Within r2SCAN+rVV10, a 2D form of Hf₃S₃Se₂Te (space group R3, #146) (1 layer) is found to have a CBM depth below vacuum of 4.87 eV.